First-principles data

With PBEsol, we obtain for the (11-20) surface of Ca2NCl [P63/mmc] (7.2 Å film) a valence band maximum below the vacuum level of 3.04 eV. With r2SCAN+D3(BJ)-ATM, we obtain for the (001) surface of RbSbO2 [C2/c] (d_slab = 4.7 Å) a valence band maximum below the vacuum level of 4.54 eV. Calculations on an ultrathin sheet of WMoS3Se [Pmn2_1] (3-layer slab) with r2SCAN+rVV10 (remark: doubtful) yield a valence band maximum below the vacuum level of 5.88 eV. With SCAN+rVV10, we obtain for the (11-20) surface of B3P2As [P3m1] (d_slab = 6.5 Å) a valence band maximum below the vacuum level of 5.87 eV. With TASK, we obtain for the (110) surface of HfNH [F-43m] (d_slab = 10.4 Å) a valence band maximum below the vacuum level of 4.33 eV. Calculations on the (001) surface of Ba2GeO4 [I4/mmm] (d_slab = 6.5 Å) with HSE06 yield a valence band maximum below the vacuum level of 3.81 eV. Calculations on a sheet of BiSbSe3 with PBEsol (remark: doubtful) yield a valence band maximum below the vacuum level of 5.63 eV. With HSE06, we obtain for a (11-20) film of MgSn2As2 (about 8 Å thick (on the ordered crystal's own axes), with Zn for the outermost Sn) a valence band maximum below the vacuum level of 4.98 eV. With HSE03+SOC, we obtain for the (010) surface of AuAsTe [Cm] (d_slab = 6.0 Å) a valence band maximum below the vacuum level of 5.03 eV. With optPBE-vdW, we obtain for the (110) surface of K3NbSe2Te2 [Fmm2] (d_slab = 12.1 Å) a valence band maximum below the vacuum level of 5.31 eV. Calculations on the (11-20) surface of InAl2PSb2 [P3m1] (6.4 Å film) with r2SCAN yield a valence band maximum below the vacuum level of 5.21 eV. With r2SCAN, we obtain for the (11-20) surface of NaGeP [P63mc] (9.0 Å film) a valence band maximum below the vacuum level of 3.74 eV. With r2SCAN, we obtain for the (010) surface of AcLaS4 [Cm] (12.9 Å film) a valence band maximum below the vacuum level of 4.71 eV. With HSE06, we obtain for the (11-20) surface of KZnSb [P-6m2] (d_slab = 9.0 Å) a valence band maximum below the vacuum level of 3.92 eV. With N12, we obtain for the point defect I_Br (next to 2 Th) in a sheet of SrThBr6 (1 out of 24) (remark: doubtful) a valence band maximum below the vacuum level of 6.22 eV. Calculations on an ultrathin sheet of Bi2O2ClBr [P4mm] (1-layer) with rev-vdW-DF2 (remark: doubtful) yield a valence band maximum below the vacuum level of 7.50 eV. With r2SCAN, we obtain for a sheet of InGaTe2 (remark: doubtful) a valence band maximum below the vacuum level of 5.63 eV. Calculations on the (100) surface of AgInS2 [Pmn21] (4.1 Å film) with r2SCAN yield a valence band maximum below the vacuum level of 5.71 eV. Calculations on the (110) surface of HgZn2S3 [P2_1] (d_slab = 11.4 Å) with r2SCAN+D3(BJ) yield a valence band maximum below the vacuum level of 6.21 eV. With r2SCAN, we obtain for the (010) surface of Ag2HgGeSeTe3 [Cm] (d_slab = 8.9 Å) a valence band maximum below the vacuum level of 5.50 eV. Calculations on an ultrathin sheet of Ca2MnBr6 with HSE06 yield a valence band maximum below the vacuum level of 7.68 eV. With PBEsol, we obtain for the (100) surface of SrSeO3 [P2_1/m] (d_slab = 16.9 Å) a valence band maximum below the vacuum level of 5.21 eV. With HISS+SOC, we obtain for a sheet of HfP2O6F2 [P-3m1] (3 layers) a valence band maximum below the vacuum level of 10.00 eV. With BEEF-vdW, we obtain for the (010) surface of BaN3Cl [P2_1/m] (d_slab = 8.9 Å) a valence band maximum below the vacuum level of 6.00 eV.